Computed values

## Mo3Pt2Cu3 (R32)
MACE-MPA-0 (machine-learned potential) results
atomic volume: 14.6 Å^3/atom